First-principles data

Task: estimate the DFT-r2SCAN result for Pr4Pd10In21 (space group C2/m).
Answer: ρλ along the worst axis 64.7 ×10⁻¹⁶ Ω m²